## AlMn₃Cr₂ in No. 123, under 2.5 GPa
DFT-PBEsol results
density of states within about 0.2 eV of the Fermi level: 0.700 states/eV per atom

## TiP₂O₆F₂ in No. 164
rev-vdW-DF2 results
calculated band gap: 2.33 eV

## VCr2 in P21/m
DFT (LDA) results
density of states within about 0.2 eV of the Fermi level: 0.625 states/eV per atom

## C15 Ni₂Sc, under 5 GPa
AM05 results
density of states within about 0.2 eV of the Fermi level: 0.675 states/eV per atom

## Ga₂CoO₆ in No. 58, ISPIN = 1
BEEF-vdW results
density of states within about 0.4 eV of the Fermi level: 0.941 states/eV per atom

## MgCd₃S₂Te₂ in No. 25, biaxially strained by -1.6% in the (100) plane
DFT (r2SCAN) results
mean electron mass: 0.15 electron masses

## Rh₈HfAg₃ in No. 156
hybrid DFT (HSE06) results
density of states within about 0.4 eV of the Fermi level: 0.552 states/eV per atom

## Na₂RbCsSeS in No. 38
DFT (r2SCAN) results
volume: 30.7 Å³ per atom

## CoPt₂Nb in No. 123
DFT (r2SCAN) results
elastic constant C13: 197.3 GPa
elastic constant C33: 409.6 GPa
elastic constant C44: 145.5 GPa
Poisson's ratio (Hill average): 0.291
longitudinal speed of sound in a polycrystal: 5.325 km/s
transverse speed of sound in a polycrystal: 2.893 km/s

## Al₅Ir₂NiCo₂ in No. 1, P1 ordering
r2SCAN+rVV10 results
remark: doubtful: a missing or small moment may come from starting with too little spin, or none
density of states within about 0.4 eV of the Fermi level: 0.387 states/eV per atom

## Mn₂C in No. 140
PBEsol+SOC results
density of states within about 0.2 eV of the Fermi level: 1.014 states/eV per atom
largest spin moment on one atom: 0.306 μB
largest orbital moment on one atom, in size: 0.003 μB

## Ti7Ni6 in R-3m, +0.75% biaxial strain in the (0001) plane
HISS results
density of states within about 0.4 eV of the Fermi level: 0.837 states/eV per atom

## Y₂MgSiO₆ in No. 148
DFT-PBEsol results
energy of formation: -3.29 eV per atom

## ordered Ta₀.₄Nb₀.₆ in No. 139
DFT-PBEsol results
lowest optical phonon at the zone centre (negative if imaginary): 59.37 cm⁻¹

## PuNaCO₅ in No. 194, biaxially strained by +3.6% in the (112̄0) plane
DFT-PBEsol results
remark: doubtful
mean electron mass: 4.87 electron masses

## ZnRu₃Ta₈ in No. 123
DFT-PBEsol results
energy of formation: -0.17 eV per atom

## WTe2 in P-6m2, -0.5% biaxial strain in the (0001) plane
rev-vdW-DF2 results
energy relative to the unstrained cell: 0.629 meV/atom
mean in-plane stress, positive in tension: -0.745 GPa

## BaRu2Ge2 in Fddd, +3% biaxial strain in the (010) plane
DFT (r2SCAN) results
density of states within about 0.2 eV of the Fermi level: 0.269 states/eV per atom
energy relative to the unstrained cell: 19.71 meV/atom
mean in-plane stress, positive in tension: 4.720 GPa

## CsKNb2O6 in Amm2, on the lattice of RbKNb2O6
rSCAN results
calculated band gap: 2.81 eV

## CuCo₂Ca₂O₅ in No. 38, biaxially strained by +2% in the (001) plane
DFT (LDA) results
remark: doubtful: the result may owe much to the strain of another method's geometry
density of states within about 0.2 eV of the Fermi level: 0.766 states/eV per atom
spin polarisation near the Fermi level: -64.54 %
largest spin moment on one atom: 1.699 μB

## Ni₂VTe₆ in No. 12
rVV10 results
density of states within about 0.2 eV of the Fermi level: 0.571 states/eV per atom
spin polarisation near the Fermi level: 26.91 %
largest spin moment on one atom: 1.676 μB

## CuFr₂F₅ in No. 123
DFT-PBEsol results
remark: doubtful
energy of formation: -2.12 eV per atom

## ZnIn₂Te₂ in No. 11
DFT (LDA) results
calculated band gap: 0.00 eV

## LiNbO2 in P63/mmc, -3% uniaxial strain along [1-100]
PET-OMAD-S (machine-learned potential) results
energy relative to the unstrained cell: 9.928 meV/atom
uniaxial stress, positive in tension: -11.22 GPa

## TaHf₃SiGe in No. 5
vdW-DF3-opt2 results
density of states within about 0.4 eV of the Fermi level: 0.420 states/eV per atom

## Ti3NbCo2 in P4/mmm
hybrid DFT (HSE06) results
density of states within about 0.2 eV of the Fermi level: 0.698 states/eV per atom
elastic constant C11: 206.7 GPa
elastic constant C12: 207.2 GPa
elastic constant C13: 136.9 GPa
elastic constant C33: 239.5 GPa
elastic constant C44: 81.01 GPa

## LiHSe in Pmc21, on the lattice of LiHS
DFT-PBEsol results
remark: without LO-TO splitting
top optical phonon: 2294 cm⁻¹

## Cu₇Co₃ in No. 12
DFT-PBEsol results
net moment: 0.43 μB per atom

## CuW₆Ta in No. 123
rev-vdW-DF2 results
calculated band gap: 0.00 eV

## Hg₄P₆N₁₂O in No. 217
PET-OMat-S (machine-learned potential) results
volume: 13.3 Å³ per atom

## MnWV₆ in No. 65
DFT-PBEsol results
density of states within about 0.2 eV of the Fermi level: 1.114 states/eV per atom

## Ta6NiAs2 in P-62m
DFT (r2SCAN) results
density of states within about 0.2 eV of the Fermi level: 0.730 states/eV per atom